Simulation summary

compound & space group & theory & calculated band gap [eV] & expt. \\
\hline
SrTiO3 & R3m & PW91 & 1.98 & SrTiO3 (Pm-3m): band gap 3.2 eV (298 K) \\